{"compound": "a single P adatom on Ag(111)", "method": "r2SCAN+rVV10", "d(ad–Ag), shortest, most stable site [Å]": 2.41, "height above the topmost atom of the clean surface at the most stable adsorption site [Å]": 1.67, "Bader charge in the ground-state adsorption site [e]": -0.27, "unsigned Hirshfeld spin moment of the adatom in its ground-state adsorption site [Bohr magnetons]": 0.00, "energy in the hcp hollow less that in the fcc hollow [eV]": 0.083}